First-principles data

amorphous HfO2 with 6.7 OH per nm², reaction ZrCl4 → ZrCl3* + Cl*, 1.19 nm² cell, gas at 10 Pa / transition-state theory on r2SCAN+rVV10 (remark: this method missed its lab check on sticking probabilities; includes a surface proton's move; one patch of a glass that a learned potential made) / log10 of the prefactor of the reaction from the adsorbed state in s⁻¹ (250 °C) 13.4 / log10 of the rate constant of the reaction from the adsorbed state in s⁻¹ (250 °C) 4.6